Calculated properties

At the rev-vdW-DF2 level, CH2CHNCH2* on Al-terminated Ni2Al3(10-11) (remark: this method missed its lab check on binding energies) shows a harmonic free energy of adsorption at 10 Pa (200 °C) of -1.78 eV, a harmonic free energy of adsorption at 10 Pa (300 °C) of -1.48 eV and a harmonic free energy of adsorption at 10 Pa (400 °C) of -1.19 eV.
At the rev-vdW-DF2 level, dissociation of adsorbed CH3OH into adsorbed CH3 and OH on Mo(110) with 2.3 ethylcyclopentadienyl (EtCp) per nm² already adsorbed (periodic surface cell of 1.75 square nanometres) (remark: not checked against measurements) shows a reaction energy (each species adsorbed separately) of -1.92 eV.
At the harmonic transition-state theory on rev-vdW-DF2 level, Si3H8* → SiH3SiH2* + SiH3* over NiSi(111) terminated by Ni and Si, Cl precoverage 6.9 nm⁻² (periodic surface cell of 1.16 square nanometres) (remark: this method missed its lab check on clean surfaces' barriers; an adsorbed state may be short-lived) shows a log10 of the forward rate constant in s⁻¹ (200 °C) of -8.8, a log10 of the forward rate constant in s⁻¹ (300 °C) of -5.3 and a log10 of the forward rate constant in s⁻¹ (400 °C) of -2.8.
At the r2SCAN ΔSCF on r2SCAN+rVV10 geometries level, an O atom (bonded to 3 Ir of the surface) of the adsorbed product of the step MoO2Cl2 → MoOCl2* + O* on bare Ir(111) slab (θ = 0.98 nm⁻²) (remark: its lab check passed, but had no case like this; the product may have lower forms) shows a core-level O 1s binding energy (from the Fermi level, calibrated to one measured line) of 530.10 eV.
At the RPBE ΔSCF on r2SCAN+rVV10 geometries level, a Ru atom (bonded to H and 5 C, and to O and 3 Ru of the surface) of intact adsorbed (benzene)(1,3-cyclohexadiene)ruthenium on Ru(0001) with a quarter monolayer of atomic oxygen adsorbed at hcp hollows in a (2×2) arrangement (θ = 0.99 nm⁻²) (remark: its lab check passed, but had no case like this; partly dissociated, with a bond stretched by over 18%; at best metastable, as a reacted form is lower; less sure for a transition metal in a compound) shows a core-level Ru 3d5/2 binding energy (from the Fermi level, calibrated to one measured line) of 279.69 eV and a core-level Ru 3d5/2 binding-energy shift (relative to the substrate's own line) of -0.31 eV.
At the RPBE//rev-vdW-DF2 level, a CH3 overlayer on Al-terminated D023-ZrAl3(110) (periodic surface cell of 1.47 square nanometres) (remark: not checked against measurements; the surface itself rearranges) shows a mean adsorption energy per adsorbate (negative if bound) (6.8 per nm²) of -1.58 eV and a mean adsorption energy per adsorbate (negative if bound) (10.2 per nm²) of -1.28 eV.
At the HSE06 on r2SCAN geometries level, an O atom (bonded to 4 In; 3.86 Å from the defect) at an O vacancy holding two H (charge 0; as two H on metals; the missing O was bonded to 1 In and 2 Zn; nearest metals Zn at 2.0 Å, In at 2.0 Å, Zn at 2.3 Å, In at 3.2 Å and Ga at 3.5 Å) in amorphous InGaZnO_x (In/Ga/Zn molar ratio 3/1/2) (remark: such values missed their lab check; a learned potential made the glass) shows a quadrupole coupling C_Q of ¹⁷O of 2.87 MHz.
According to PBEsol on r2SCAN geometries, a Ga_Si center in WSi2 (I4/mmm) (rich limits from the elemental reference phases or the onset of spontaneous vacancy formation, neglecting secondary compound phases) (remark: not checked against measurements; may not be converged with the cell's size) has a solution energy (W-rich, Ga from bulk Ga) of -0.13 eV and a solution energy (Si-rich, Ga from bulk Ga) of 0.54 eV.
According to binary-encounter-Bethe (BEB) theory on G0W0 levels//ωB97X-D3(BJ), gaseous Ta(NEt)H3 (name: (ethylimido)trihydridotantalum) (remark: not checked against measurements) has a peak total electron-impact ionization cross section of 14.7 Å² and an electron energy at the peak of the ionization cross section of 69 eV.
According to r2SCAN, interstitial nitrogen near the interface of SiO2 on Si3N4 (a-Si3N4, 3.1 Å from interface 1, bonding 1 N + 2 Si (charge +1) / 3 Si (charge -3)) (remark: one site in one model; the glass itself may hold the carrier; the same calculation in HSE06 missed its lab check) has a transition level above valence band of amorphous Si3N4 (+1/0) of 0.25 eV and a transition level above valence band of amorphous Si3N4 (0/-1) of 0.91 eV.
According to RPBE, Co substituting for Cu at the coincidence interface of Al-terminated θ-CuAl2(001) with O-terminated α-quartz SiO2(0001) (1 solute per 1.08 nm², 3:5 surface unit cell match, twist angle 15°, SiO2 strain 3.5% and -0.4%) (remark: the same calculation in r2SCAN missed its lab check; an idealized interface, with no sites tried inside the SiO2; the partner has distorted; the conductor would break within itself first; the fracture surfaces are metastable; the bare oxygen-rich face may have a lower form) has a Rice-Wang change in the work of separation per solute atom (negative if embrittling) (solute on the CuAl2 fracture surface) of 0.23 eV.
At the optB88-vdW//rev-vdW-DF2 level, AlH3 on the Al/Ru-terminated (110) surface of RuAl (remark: the same calculation in rev-vdW-DF2 missed its lab check) shows an adsorption energy (negative if bound) of -3.70 eV and a formation energy (against Al(s) and H2(g)) of -2.49 eV.